At the r2SCAN level, a Si vacancy with added H near the interface of amorphous SiO2 on amorphous InGaZnO4 (1.8 Å into the amorphous SiO2 from interface 1) (remark: one site in one model; includes a wider rearrangement of the stack; an unsure charge correction; the passivant doesn't stay bonded at the defect; the defect moves or rebonds away from this site; not checked against measurements) shows a binding energy (positive if bound) relative to interstitial H 4.1 Å into the amorphous SiO$_{2}$, Fermi level at the CBM of amorphous InGaZnO$_{4}$ of 2.52 eV.